First-principles data

Sb₂Se₂Te, 2D slab, +2.25% in-plane uniaxial strain perpendicular to the shortest lattice vector, other dimensions fixed
functional: r2SCAN meta-GGA
calculated minimum vertical band gap: 1.140 eV

YSc2InN4 [I4/mmm]
functional: PBE0
calculated minimum vertical band gap: 2.442 eV

In3GaP3As [R3m], -1% biaxial strain in the (0001) plane
functional: DFT (PBEsol)
remark: doubtful: the gap is so narrow that the bands may be crossed or inverted
calculated minimum vertical band gap: 0.097 eV

LaBiAl₂O₆ [R32, No. 155]
functional: DFT (PBEsol)
calculated minimum vertical band gap: 2.701 eV

YInAlN₃ [P3m1, No. 156]
functional: GW (G0W0 from PBE)
calculated minimum vertical band gap: 2.775 eV

ordered In₀.₅Ga₀.₂₅Al₀.₂₅P [Cm, No. 8]
functional: r2SCAN meta-GGA
calculated minimum vertical band gap: 1.655 eV

BiSbSTe2, sheet, +1% biaxial strain in its plane
functional: HSE06 hybrid DFT
calculated minimum vertical band gap: 1.395 eV

Ta2S5 [Pbam], at 3 GPa
functional: HSE06 hybrid DFT
calculated minimum vertical band gap: 1.226 eV

LaBaPI₂ [P6̄m2, No. 187], at 6 GPa
functional: r2SCAN meta-GGA
calculated minimum vertical band gap: 0.611 eV

ZrSiC₂ [P6₃mc, No. 186]
functional: DFT-LDA
calculated minimum vertical band gap: 0.818 eV

ScPb₂TaO₆ [C2/m, No. 12]
functional: DFT (PBEsol)
calculated minimum vertical band gap: 2.318 eV

HfSeS, 2D slab
functional: RPBE
calculated minimum vertical band gap: 1.712 eV

tetragonal barium dioxide [I4/mmm, No. 139], [100] axis strained uniaxially by +2%
functional: HSE06 hybrid DFT
calculated minimum vertical band gap: 3.693 eV

AgCd2GaS4 [Pmn21]
functional: B3LYP
calculated minimum vertical band gap: 2.538 eV
observed: optical gap = 2.15 eV (orthorhombic, 300 K)

Bi₅SbSeTe₈, 2D slab, uniaxial strain of +0.75% parallel to the shortest primitive vector
functional: PBE0@PBE
calculated minimum vertical band gap: 2.056 eV

cubic perovskite BiAlO₃ [Pm3̄m, No. 221], at 2.5 GPa
functional: PBE0@PBE
calculated minimum vertical band gap: 3.656 eV